Computed values

r²SCAN run on TiMnFe4 (F-43m) finished: theoretical band-gap energy = 0.00 eV